formula	space group	case	theory	remark	result
Ga5B3Sb8	R3m	-	DFT-PBEsol	-	mean density of states in a window of roughly ±0.4 eV centred on E_F 0.082 states/eV per atom; polycrystalline shear modulus in the Voigt-Reuss-Hill approximation 38.96 GPa; Hill Young's modulus E_H 97.10 GPa; c11 114.1 GPa; c12 36.99 GPa; c13 32.27 GPa
Cu2SrO3	Pmmn	-	v2-sregTM	-	mean density of states in a window of roughly ±0.4 eV centred on E_F 0.299 states/eV per atom
V2WTaS8	Pmm2	biaxially strained by +1.6% in the (010) plane	r2SCAN+D3(BJ)	-	mean density of states in a window of roughly ±0.4 eV centred on E_F 0.279 states/eV per atom; electron spin polarization in an energy window around E_F -30.30 %; maximum site-projected spin moment 1.306 Bohr magnetons; ΔE vs. the undeformed cell 7.116 meV per atom; mean biaxial stress (tension positive) 3.851 GPa
Ga2Al5P4Bi3	R3m	-	DFT-PBEsol	-	mean density of states in a window of roughly ±0.4 eV centred on E_F 0.144 states/eV per atom; polycrystalline shear modulus in the Voigt-Reuss-Hill approximation 28.32 GPa; Hill Young's modulus E_H 73.17 GPa; c11 98.58 GPa; c12 40.57 GPa; c13 32.59 GPa
CoFe2	C2/m	-	PBEsol+SOC	-	mean density of states in a window of roughly ±0.4 eV centred on E_F 0.708 states/eV per atom; maximum site-projected spin moment 2.550 Bohr magnetons; largest orbital moment magnitude on any atom 0.072 Bohr magnetons
AgScMg2	P4/mmm	-	DFT-r2SCAN	-	mean density of states in a window of roughly ±0.4 eV centred on E_F 0.646 states/eV per atom
ZrTiSi2	Pmc21	-	r2SCAN+rVV10	-	mean density of states in a window of roughly ±0.4 eV centred on E_F 0.344 states/eV per atom
NaSe	P63/mmc	on the lattice of NaS	DFT (LDA)	-	mean density of states in a window of roughly ±0.4 eV centred on E_F 0.330 states/eV per atom
WMg3P3	Cmcm	-	r2SCAN+rVV10	-	mean density of states in a window of roughly ±0.4 eV centred on E_F 0.284 states/eV per atom
Ga2InSc6S3	C2/m	-	DFT-HSE06	-	mean density of states in a window of roughly ±0.4 eV centred on E_F 0.361 states/eV per atom
Pt3Ru6NbTa2	C2/m	under 2 GPa	r2SCAN+rVV10+SOC	-	mean density of states in a window of roughly ±0.4 eV centred on E_F 0.675 states/eV per atom
InLaO	P4/nmm	-	DFT-HSE06	-	mean density of states in a window of roughly ±0.4 eV centred on E_F 0.358 states/eV per atom
Ga2Zr2La	Fmmm	-	vdW-DF-C09	-	mean density of states in a window of roughly ±0.4 eV centred on E_F 1.115 states/eV per atom
AlIn3Te8	Cm	-	rVV10	-	mean density of states in a window of roughly ±0.4 eV centred on E_F 0.356 states/eV per atom
AgAu3	Cmmm	-	DFT-r2SCAN	-	mean density of states in a window of roughly ±0.4 eV centred on E_F 0.281 states/eV per atom
Ca2PdAuP2	Amm2	-	BLYP	doubtful	mean density of states in a window of roughly ±0.4 eV centred on E_F 0.284 states/eV per atom
ordered MnFe2Al0.5In2.5	I4/mmm	-	HSE12	doubtful: it relaxed to a cell whose proportions differ from the given one's by over 8%	mean density of states in a window of roughly ±0.4 eV centred on E_F 0.216 states/eV per atom; electron spin polarization in an energy window around E_F 24.05 %; maximum site-projected spin moment 4.483 Bohr magnetons
ordered Sr0.5Ca1.5Zn3Ga	R3m	-	r2SCAN+SOC	-	mean density of states in a window of roughly ±0.4 eV centred on E_F 0.458 states/eV per atom
MnCo	P4/mmm	-	DFT-PBEsol	doubtful: it relaxed to a cell whose proportions differ from the given one's by over 8%	mean density of states in a window of roughly ±0.4 eV centred on E_F 1.256 states/eV per atom; maximum site-projected spin moment 1.485 Bohr magnetons
GaInAuTi	Pmmm	-	WC	-	mean density of states in a window of roughly ±0.4 eV centred on E_F 0.524 states/eV per atom
SnInAg10	C2/m	biaxially strained by +3% in the (001) plane	DFT-HSE06	-	mean density of states in a window of roughly ±0.4 eV centred on E_F 0.236 states/eV per atom; mean biaxial stress (tension positive) 0.880 GPa
Al2Co3La	P6/mmm	-	OFR2	-	mean density of states in a window of roughly ±0.4 eV centred on E_F 0.938 states/eV per atom; electron spin polarization in an energy window around E_F -38.65 %; maximum site-projected spin moment 0.449 Bohr magnetons
Al4Ir6VTa	I4/mmm	+2.4% uniaxial strain parallel to [001]	DFT-HSE06	-	mean density of states in a window of roughly ±0.4 eV centred on E_F 0.253 states/eV per atom; ΔE vs. the undeformed cell 7.658 meV per atom; σ (uniaxial, tension positive) 7.619 GPa
VZrHfN3	P63mc	-	DFT-r2SCAN	-	mean density of states in a window of roughly ±0.4 eV centred on E_F 0.322 states/eV per atom